Calculated properties

## reaction Al(dmap)(CH3)* → Al(dmap)* + CH3* on Al/Cu-terminated θ-CuAl2(101), dmap: 1-dimethylamino-2-propoxide
harmonic transition-state theory on optB88-vdW//rev-vdW-DF2 results
remark: the same calculation in rev-vdW-DF2 missed its lab check on barriers
base-10 logarithm of the forward reaction rate constant in s⁻¹ at 200 °C: 1.4
base-10 logarithm of the forward reaction rate constant in s⁻¹ at 300 °C: 3.3
base-10 logarithm of the forward reaction rate constant in s⁻¹ at 400 °C: 4.6
log10(k_rev/s⁻¹) at 300 °C, per site at unit coverages: 5.4